Computed values

r2SCAN+rVV10 run on shorted metal-ferroelectric-metal structure of Pca2_1 Hf0.5Zr0.5O2(111) with Ru(0001) as top and bottom electrodes, 6 cation planes thick, ordered alloy, hcp Ru strained to fit the film, abrupt single-domain model, polarization counted from cubic fluorite, with 1/2 O removed and 1/2 F added for each outermost cation at its top interface, polarized away from the top interface (remark: the same calculation in HSE06 missed its lab check) finished: φBn at the interface where P points from the electrode into the film = 1.60 eV, n-type SBH (polarization into the interface) = 2.05 eV, p-type Schottky barrier with polarisation pointing away from the interface = 2.97 eV, hole injection barrier at the electrode to which the polarization points = 2.53 eV
TASK on r2SCAN+rVV10 geometries run on a shorted capacitor of tetragonal (P4mm) BaTiO3 (001) between MoO2-ended SrMoO3(001) electrodes, 17 cation planes thick, ending in BaO, cubic perovskite SrMoO3 strained to fit the film, abrupt single-domain model (remark: the same calculation in HSE06 missed its lab check; carriers spilled into the film in r2SCAN+rVV10, so barriers and fields reflect a pinned band edge, not the interface) finished: φBn at the interface where P points from the electrode into the film = 0.30 eV, n-type SBH (polarization into the interface) = -0.34 eV, p-type Schottky barrier with polarisation pointing away from the interface = 2.30 eV, hole injection barrier at the electrode to which the polarization points = 2.94 eV
LDA on r2SCAN+rVV10 geometries run on wurtzite Al0.67Sc0.33N(0001) thin-film capacitor with its top and bottom Al(111) electrodes shorted together, 8 cation planes thick, ordered alloy with zigzag chains of the rarer cation, fcc Al strained to fit the film, abrupt single-domain model, with 1/3 O added for each outermost cation at its top interface, polarized away from the top interface (remark: the same calculation in HSE06 missed its lab check; an electrode reconstructed) finished: φBn at the interface where P points from the electrode into the film = 1.47 eV, n-type SBH (polarization into the interface) = 0.66 eV, p-type Schottky barrier with polarisation pointing away from the interface = 1.05 eV, hole injection barrier at the electrode to which the polarization points = 1.86 eV
HSE06 band edges on the r2SCAN+rVV10 line-up run on a shorted capacitor of wurtzite GaN (0001) between Ta-ended TaC(111) electrodes, 8 cation planes thick, rock-salt TaC strained to fit the film, single domain (remark: this method missed its lab check; an interface reacted; a band edge is near the Fermi level in r2SCAN+rVV10, so carriers may spill into the film; in GaN, electron barriers came out too high and hole barriers too low) finished: φBn at the interface where P points from the electrode into the film = 0.87 eV, n-type SBH (polarization into the interface) = 0.56 eV, p-type Schottky barrier with polarisation pointing away from the interface = 2.39 eV, hole injection barrier at the electrode to which the polarization points = 2.70 eV